Simulation summary

Measurements on unstrained Mg1 O3 Si1 (enstatite, Pbca) find a band gap of 8.8 eV (300 K, normal-incidence specular reflectance). At the DD-r2SCANH level, Mg1 O3 Si1 [Ibam] (+3.38% shear strain between [001] and [010]) shows a calculated direct band gap of 9.176 eV.

At the GW (G₀W₀@HSE06) level, Mg1 S3 Te1 Zn3 [P3m1] shows a calculated direct band gap of 2.034 eV.